{"compound": "Cl5IK2Re", "space_group": "I4mm, no. 107", "method": "RPBE", "remark": "doubtful: it includes the strain energy of another functional's geometry", "alloy formation enthalpy from the Fm-3m parent compounds K2ReI6 and K2ReCl6 [meV atom⁻¹]": 15.06}
{"compound": "Cl3I3K2Re", "space_group": "Fmm2, no. 42", "method": "SevenNet-0 (machine-learned potential)", "remark": "doubtful: the cell and its end members may not have kept one structure", "alloy formation enthalpy from the Fm-3m parent compounds K2ReI6 and K2ReCl6 [meV atom⁻¹]": 13.53}